First-principles data

According to r²SCAN, Al1 F4 Tl1 (Cmc2$_{1}$, orthorhombic) has a magnetization M of 0.0 μ_B/atom.

At the GGA-PBEsol level, Nb3 O6 Sr1 (R32, rhombohedral) shows a computed VBM–CBM gap of 0.0 eV.

At the r²SCAN+U+rVV10 level, Cl4 Fe1 Na1 (P2$_{1}$/c, monoclinic) shows a calculated density of 2.69 g cm⁻³ and a decomposition energy (negative if stable) of 39 meV atom⁻¹.

According to the learned potential PET-OMATPES, at its own relaxed structure and not DFT's, O13 V4 W1 (Pmm2, orthorhombic) has a MLIP-relaxed volume of 12.72 Å^3/atom, a MLIP formation energy (MLIP-relaxed structures) of -2.344 eV/atom and a MLIP energy above competing phases (MLIP-relaxed structures) of 13 meV atom⁻¹.

According to r²SCAN+rVV10, half-Heusler ScPdBi (F-43m, cubic) has a modulus of rigidity (G) of 43 GPa and a modulus of elasticity of 112 GPa.

At the r²SCAN level, Li2PtAl (F-43m) shows an E$_{f}$ of -0.7 eV/atom.

At the r²SCAN level, Cs3 P4 Pd2 (Amm2, orthorhombic) shows a magnetization M of 0.0 μ_B/atom.

At the GGA-PBE level, Gd3 Mg1 (I4/mmm, tetragonal) shows an atomic volume of 30 Å^3/atom.